Computed values

ordered Sc₀.₅In₀.₅N (R3̄m), +2.4% (0001) biaxial strain
functional: DFT-PBEsol
lowest ω_opt(Γ) (< 0 if imaginary): 124.2 cm^-1

ordered Ti₂In₀.₅Al₀.₅N (P6̄m2), -1.2% (112̄0) biaxial strain
functional: PET-OMAD-S (machine-learned potential)
E(ε) − E(0): 3.638 meV per atom
half-trace of the in-plane stress tensor (compression negative): -3.721 GPa